Formula & System & Method & Remark & Potential energy U, with U = 0 for the slab at rest and the projectile infinitely far away [eV] \\
\hline
bare W(100) slab & one impact of a neutral 8 eV He atom, incident along the normal, on a line that passes 0.53 Å from W at the top and 1.73 Å from W 1.5 Å below the top, slab at 0 K, at the moment of the greatest force on the projectile & RPBE on r2SCAN geometries & not checked against measurements; one trajectory, not a mean & 7.22 \\
bare Pt(111) slab & one impact of a neutral 6.8 eV Xe atom, incident at 30° from the normal, on a line that passes 0.41 Å from Pt at the top and 0.81 Å from Pt 2.3 Å below the top, slab at 0 K, at the moment of the greatest force on the projectile & r2SCAN+rVV10 on r2SCAN geometries & not checked against measurements; one trajectory, not a mean & 4.00 \\
(100)-oriented Si slab with a 2×1 reconstruction and every dimer atom singly terminated by Br & one impact of a neutral 15 eV Ar atom, incident along the normal, aimed at a point 0.1 Å from the highest atom, which is Br, on a line that passes 0.10 Å from Br 2.1 Å above the top and 0.70 Å from Si at the top, slab at 0 K, at the moment of the greatest force on the projectile & RPBE on r2SCAN geometries & not checked against measurements; one trajectory, not a mean & 10.91 \\